Computed values

Mg2Ge2SeS2Te3 [#8]; r2SCAN (remark: doubtful: the cell and its end members may not have kept one structure); energy of mixing from Mg2Ge2Se3Te3 and Mg2Ge2S3Te3 in the Cm structure: 20.98 meV/atom